{"compound": "Ge₂SSe", "system": "atomically thin sheet", "method": "PBEsol", "mean in-plane Young's modulus of the sheet [N/m]": 42.50}
{"compound": "WSeTe", "system": "atomically thin sheet", "method": "PBE", "mean in-plane Young's modulus of the sheet [N/m]": 101.4}